Simulation summary

We ran HSE06+D3 on rhombohedral InGeSe3 (space group R-3, No. 148) and found that its theoretical band gap is 1.44 eV.

We ran r2SCAN meta-GGA on orthorhombic Ru2Sn (space group Pnma, No. 62) and found that its energy of the cheapest swap of two unlike atoms is -0.03 eV.

When rhombohedral Hf3TaC4 (space group R-3m, No. 166) is calculated with r2SCAN meta-GGA, the net magnetic moment is 0.00 μB/atom.

We ran r2SCAN+rVV10 on orthorhombic TlBa3I7 (space group Cmcm, No. 63) and found that its density is 4.57 g/cm³, its energy above competing phases is 89 meV/atom and its cohesive energy is 3.50 eV/atom.